Calculated properties

Compound; Space group; System; Theory; Remark; Result; experiment
B4 Co11 Lu3; #191; -; r2SCAN meta-GGA; -; "density 9.77 g/cm³; decomposition energy ΔEd (compound minus competing phases) 30 meV per atom; cohesive energy 5.30 eV/atom; N(EF) 0.60 per eV per atom"; -
Co2OCl2; P-3m1; -; r2SCAN+rVV10; -; formation energy per atom -0.98 eV/atom; -
strontium tungsten oxide; #141; -; HSE06 hybrid DFT; -; "calculated Eg^dir 6.23 eV; density 5.44 g/cm³; decomposition energy ΔEd (compound minus competing phases) 27 meV per atom"; SrWO4 (scheelite, I41/a): density 6.354 g/cm³
Bi1 Li2 Na1; #225; -; HSE06 hybrid DFT; -; calculated Eg^dir 1.14 eV; -
Ca1 Co2 N6 Y3; #8; -; r2SCAN meta-GGA; -; "density 5.60 g/cm³; decomposition energy ΔEd (compound minus competing phases) 80 meV per atom; cohesive energy 5.46 eV/atom; N(EF) 0.17 per eV per atom"; -
Gd1 Rb1 S1 Te1; #59; -; HSE06 hybrid DFT; -; "maximum local magnetic moment 7.00 Bohr magnetons; net magnetization 0.00 T; energy change from FM to the most stable non-FM ordering -1 meV per magnetic atom"; -
double perovskite Nd2NiRuO6; -; -; r2SCAN meta-GGA; 4f moments left out; "maximum local magnetic moment 1.58 Bohr magnetons; net magnetization 0.00 T; energy change from FM to the most stable non-FM ordering -23 meV per magnetic atom"; -
Ba1 Ir2 Se4; #10; -; HSE06 hybrid DFT; -; calculated Eg^dir 1.83 eV; -
Br6 Cu2 Y1; #12; -; r2SCAN+rVV10; -; mean atomic volume 27.1 Å3/atom; -
In1 Li2 Pd2; #92; -; r2SCAN meta-GGA; -; magnetization M 0.00 μ_B/atom; -
Au2 Cl6 Re1; #14; -; r2SCAN+rVV10; -; "density 5.88 g/cm³; decomposition energy ΔEd (compound minus competing phases) 76 meV per atom; cohesive energy 3.18 eV/atom; N(EF) 0.19 per eV per atom"; -
Al4 Ba3 O9; #5; temperature: 1200; PET-MAD corrected by r2SCAN, by classical dynamics at 300 K; -; linear expansion coefficient α at room temperature from MD with a DFT-corrected force field 9.5 ×10⁻⁶ K⁻¹; -
Li2 S2 V1; #164; -; r2SCAN meta-GGA; -; "density 2.79 g/cm³; decomposition energy ΔEd (compound minus competing phases) 73 meV per atom; cohesive energy 4.11 eV/atom"; -
Ba1 Cr1 F4; #12; -; r2SCAN+U; the magnetic order is undecided; "maximum local magnetic moment 3.03 Bohr magnetons; net magnetization 0.44 T; energy change from FM to the most stable non-FM ordering 0.0 meV per magnetic atom"; -
indium monoiodide; #221; -; AFQMC on cohesion (against r2SCAN+rVV10); -; auxiliary-field quantum Monte Carlo correction to the cohesive energy 0.04 eV/atom; -
LiYW2O8; P2/c; -; r2SCAN meta-GGA; -; calculated band gap Eg 4.05 eV; -
silver sesquioxide; #43; -; r2SCAN+rVV10; -; "density 7.16 g/cm³; decomposition energy ΔEd (compound minus competing phases) 76 meV per atom; cohesive energy 3.07 eV/atom"; density 7.084 g/cm³
Au2 F8 Mn1; #14; -; r2SCAN+U; -; "density 6.15 g/cm³; decomposition energy ΔEd (compound minus competing phases) 14 meV per atom"; -
Hf2 Lu1 O8 Ta1; #3; -; r2SCAN meta-GGA; -; mean atomic volume 12.3 Å3/atom; -
Mn2Hf3O8; C2/m; -; DFT (PBE); -; calculated band gap Eg 2.16 eV; -
VMn4CoGa2; R3m; -; r2SCAN meta-GGA; -; formation energy per atom -0.20 eV/atom; -
N1 Se1 U1; #64; -; r2SCAN meta-GGA; -; "density 9.93 g/cm³; decomposition energy ΔEd (compound minus competing phases) 147 meV per atom; cohesive energy 5.76 eV/atom; N(EF) 0.21 per eV per atom"; -
As1 H5 Si1; #36; -; r2SCAN+D4; -; formation energy per atom 0.04 eV/atom; -
vanadium tribromide; #167; -; r2SCAN+U+rVV10; -; magnetization M 0.50 μ_B/atom; -